Simulation summary

We ran PBEsol on ordered AgBTe₀.₅SSe₀.₅ in C2 (+3.6% biaxial strain in the (001) plane, other dimensions held) (remark: without LO-TO splitting) and found that its highest Γ-point phonon frequency is 619 1/cm.
When ordered AgGa₀.₅Al₀.₅O₂ in I-4 is calculated with SevenNet-0 (machine-learned potential) (remark: doubtful: the cell is unstable against strain in DFT), the bulk modulus B_0 is 106 GPa.
We ran rev-vdW-DF2 on wurtzite InN in P63mc (+1.5% shear strain between [1-100] and [0001]) and found that its strain energy E_s is 0.494 meV per atom and its τ_shear is 0.659 GPa.
We ran r2SCAN on LaYRuPd in F-43m and found that its calculated band gap E_g is 0.00 eV.
We ran MS2 on Au2InSi3 in P-4m2 and found that its D(E) averaged from about 0.2 eV below to about 0.2 eV above E_F is 0.354 states/eV per atom.
We ran PBEsol on Sr2PbO4-type cadmium orthostannate (+2.4% biaxial strain in the (100) plane, other dimensions held) (remark: without LO-TO splitting) and found that its highest Γ-point phonon frequency is 562 1/cm.
When ordered Cd₀.₂₅Hg₀.₅Zn₀.₂₅Te₀.₂₅S₀.₇₅ in Amm2 (+4.5% shear strain between [010] and [001]) is calculated with PET-MAD-S 1.6 (machine-learned potential), the strain energy E_s is 4.501 meV per atom and the τ_shear is 1.212 GPa.
When Ba2SrSiO5 in I4/mcm is calculated with PBEsol, the volume is 15.7 Å^3/atom.
When SnYAs₂ in P4/mmm is calculated with PBEsol, the bulk modulus B_0 is 75 GPa.
We ran BEEF-vdW on Cu₂MoTi in Imm2 and found that its D(E) averaged from about 0.2 eV below to about 0.2 eV above E_F is 1.201 states/eV per atom and its Fermi velocity averaged over the Fermi surface is 1.830 10⁵ m/s.
When Sn3Si5 in P-43m is calculated with r2SCAN, the CBM effective mass is 0.18 m_0.
When HfTi2N2 in Immm (at 7.5 GPa) is calculated with HSE06, the volume is 11.8 Å^3/atom.
When β-sodium azide is calculated with r2SCAN, the calculated min. direct gap is 4.875 eV.
We ran PBEsol on ordered BaS₀.₂Se₀.₈ in Immm and found that its bulk modulus B_0 is 41 GPa.
When Y3Sc2GaN6 in Cmmm is calculated with B3PW91, the calculated min. direct gap is 1.753 eV.
We ran PET-OMat-S (machine-learned potential) on SrMg2Ag3 in P6/mmm and found that its volume is 23.4 Å^3/atom.
We ran MVS on ordered Cs₀.₅Rb₀.₅Na₀.₂₅Li₀.₇₅S in Fmm2 and found that its directional harmonic mean hole mass ⟨1/m_h*⟩⁻¹ is 1.311 m_0.
We ran PBEsol+D3(BJ) on SrIn2P2 in R-3m and found that its stiffness matrix element C33 is 108.0 GPa, its stiffness matrix element C44 is 31.28 GPa, its Poisson's ratio (Voigt–Reuss–Hill average) is 0.255, its longitudinal sound velocity v_l (polycrystalline) is 4.631 km/s, its transverse elastic wave velocity in the polycrystal is 2.656 km/s and its Debye temperature Θ_D from the average sound velocity is 299.7 K.
We ran HSEsol on Cd4SSeTe2 in Cm and found that its bulk modulus B_0 is 50 GPa.
We ran GFN1-xTB (tight binding) on 2H-tungsten disulphide (+3.38% shear strain between [11-20] and [0001]) (remark: doubtful: it relaxed to a cell whose proportions differ from the given one's by over 8%) and found that its strain energy E_s is 0.719 meV per atom and its τ_shear is 0.372 GPa.
When In₄AgNi in P4/mmm is calculated with PBEsol+DMFT, the max. long-lived d moment (PM state) is 0.046 Bohr magnetons, the maximum equal-time d-shell moment is 0.954 Bohr magnetons and the effective mass enhancement is 1.083.
When tritantalum pentanitride (Ta₃N₅) in Cmcm is calculated with PBEsol, the frequency of the lowest Γ-point optical mode (negative values denote imaginary frequencies) is 84.33 1/cm, the mean phonon thermal conductivity κ_ph at a temperature of 300 K is 13.27 W m-1 K-1 and the Tr(κ_L)/3 at 300 K with zero isotopic mass variance is 13.27 W m-1 K-1.
When Ir₅Mo in Cmmm (at 8 GPa) is calculated with HSE06, the calculated band gap E_g is 0.00 eV.
We ran r2SCAN on Cu2AgAl3 in P4/mmm and found that its volume is 14.2 Å^3/atom.